Simulation summary

r2SCAN+rVV10 gives the reaction [C4H10O3P]* + Ru(tmm)(CO)3 → [C4H10O3P]Ru(tmm)(CO)2* + CO (Ru(tmm)(CO)3 = tricarbonyl(trimethylenemethane)ruthenium) at a full inhibitor layer of butylphosphonic acid (bound by BuPO3H2 + OH* → PC4H10O3* + H2O; 3.4 per nm²) on a-SiO2 with an OH site density of 4.1 sites/nm² (1.45 nm² cell) (remark: an unconfirmed saddle; one patch of a glass that a learned potential made; the slab has a lower form) a q_Bader of the reacting O atom at the transition state of -1.52 e, a q_Bader of the reacting Ru atom at the transition state of 0.88 e and a q_Bader of the reacting C atom at the transition state of 1.12 e.
r2SCAN+rVV10 gives the reaction O-H* + O-AlCl2* → (O)2AlCl* + HCl (later ligand exchange; following O-H* + AlCl3 → O-AlCl2* + HCl; the grafted Al is bonded to one O and two OH of the surface) on hydroxylated (0001) surface of α-Al2O3 with a bridging OH density of 15.3 nm⁻² (1.37 nm² cell) (remark: the saddle covers only part of the step) a Bader charge of reacting O (TS) of -1.59 e, a Bader charge of reacting H (TS) of 0.56 e, a Bader charge of reacting Al (TS) of 2.56 e and a Bader charge of reacting Cl (TS) of -0.73 e.